DFT results

* trigonal N3TiVZr (P3m1), -4.5% biaxial strain parallel to (11-20), zero out-of-plane strain: r²SCAN ⟨d_NN⟩ 2.037 Å, shortest bond length from Zr to its first coordination sphere 2.147 Å, longest Zr bond length in the first coordination shell 2.204 Å
* orthorhombic Al4Rh5Ti3 (Pmm2), in the Ti3Co5Al4 lattice: GGA-PBEsol ⟨d_NN⟩ 2.490 Å, average first-shell bond length around the Rh site 2.649 Å
* tetragonal Ag2CuGeSe4 (I-4), in the Ag2CuSnSe4 lattice: r²SCAN ⟨d_NN⟩ 2.491 Å, Ge-site bond length averaged over the 4 nearest neighbours 2.427 Å
* orthorhombic ordered In0.6Al0.4P0.6Sb0.4 (Imm2), in the In3Al2As3Sb2 lattice: r²SCAN ⟨d_NN⟩ 2.607 Å, P-site bond length averaged over the 4 nearest neighbours 2.584 Å
* Cd2Hg3S2Se3 (Cm), -3.6% biaxial strain in the (100) plane, other dimensions held: r²SCAN ⟨d_NN⟩ 2.529 Å, shortest bond length from S to its first coordination sphere 2.474 Å, longest S bond length in the first coordination shell 2.549 Å
* monoclinic Nb3NiO8 (Cm), in the V3NiO8 lattice: r²SCAN ⟨d_NN⟩ 1.884 Å, average first-shell bond length around the Nb site 1.987 Å
* monoclinic CrP8V (C2): r²SCAN ⟨d_NN⟩ 2.227 Å
* cyclohexasulfur (S), +2.25% biaxial strain parallel to (0001), zero out-of-plane strain: HSE06+D3 ⟨d_NN⟩ 2.045 Å, shortest bond length from S to its first coordination sphere 2.045 Å, longest S bond length in the first coordination shell 2.045 Å
* orthorhombic GeHf (Pnma), in the HfSi lattice: GGA-PBEsol ⟨d_NN⟩ 2.593 Å, Ge-site bond length averaged over the 9 nearest neighbours 2.688 Å
* tetragonal CuP2Si (I-42d), uniaxially strained by -3.6% along [100], zero transverse strain: r²SCAN ⟨d_NN⟩ 2.226 Å, shortest bond length from Si to its first coordination sphere 2.233 Å, longest Si bond length in the first coordination shell 2.239 Å
* orthorhombic BiCsKMg2Sb (Aem2), in the RbKMg2BiSb lattice: HSE ⟨d_NN⟩ 3.184 Å, average first-shell bond length around the Cs site 3.933 Å
* Ni3Rh3Al2 (Pmmm), on the lattice of Pt3Rh3Al2: r²SCAN ⟨d_NN⟩ 2.677 Å, Ni-site bond length averaged over the 12 nearest neighbours 2.713 Å
* orthorhombic AuRhSb2Ta12 (Pmm2), +1.6% biaxial strain parallel to (001), zero out-of-plane strain: r²SCAN ⟨d_NN⟩ 2.688 Å, shortest bond length from Ta to its first coordination sphere 2.502 Å, longest Ta bond length in the first coordination shell 3.278 Å
* monoclinic Co2NZr8 (C2/m), uniaxially strained by +2.4% along [010], zero transverse strain: r²SCAN ⟨d_NN⟩ 2.457 Å, shortest bond length from Zr to its first coordination sphere 2.264 Å, longest Zr bond length in the first coordination shell 2.619 Å
* p-chloranil (C6Cl4O2), +1.5% biaxial strain parallel to (001), zero out-of-plane strain: HSE06+D3 ⟨d_NN⟩ 1.413 Å, shortest bond length from O to its first coordination sphere 1.212 Å, longest O bond length in the first coordination shell 1.212 Å
* orthorhombic ordered Sn0.25Ge0.5Si0.25O2 (Cmmm), uniaxially strained by +1.6% along [010], zero transverse strain: r²SCAN ⟨d_NN⟩ 1.862 Å, shortest bond length from Ge to its first coordination sphere 1.905 Å, longest Ge bond length in the first coordination shell 1.920 Å